The reaction Zr(CH3CN)* + 4 F* → Zr vacancy + ZrF4(CH3CN)(g) at a top Zr atom (originally bonded to 6 F; already out on the surface, 6.4 Å from its lattice site) on fluorinated m-ZrO<sub>2</sub>(-111) with 18.0 F/nm² (reconstructed surface, 1.33 nm² cell) was studied in RPBE//r2SCAN+rVV10 (remark: not checked against measurements; includes a rearrangement of the surface; the surface has many rebuilt forms, and lower ones may exist; the surface is metastable, as it has a lower form), where its etch product desorption energy equals 0.55 eV. The reaction Al(NMe2)* + 2 F* → Al vacancy + AlF2(NMe2)(g) at a top Al atom (originally bonded to 6 F) on α-AlF<sub>3</sub>(01-12) at its sixfold-coordinated site (simulation cell with a 1.92 nm² cross-section parallel to the surface) was studied in rev-vdW-DF2//r2SCAN+rVV10 (remark: not checked against measurements), where its etch product desorption energy equals 4.56 eV.